AM05 gives Ag4PbSiS6 (Cm) an energy of mixing from Ag2PbS3 and Ag2SiS3 in the Cmc21 structure of 3.514 meV/atom.